Crystal	Space group	Case	Method	Remark	Result
palmierite-type Ba3Nb2O8	R-3m	+4.5% uniaxial strain along [1-100]	DFT-r2SCAN	doubtful	d_min(Ba–first shell) 2.555 angstrom
BaN2	C2/c, #15	-	DFT-r2SCAN	-	d_min(Ba–first shell) 2.648 angstrom; maximum distance from Ba to its first-shell neighbors 3.047 angstrom
Ti2SrBaO6	Cm, #8	-	DFT-PBEsol	-	d_min(Ba–first shell) 2.754 angstrom; maximum distance from Ba to its first-shell neighbors 2.896 angstrom
Ba2SrTi3O9	Pm	-	DFT-r2SCAN	-	d_min(Ba–first shell) 2.779 angstrom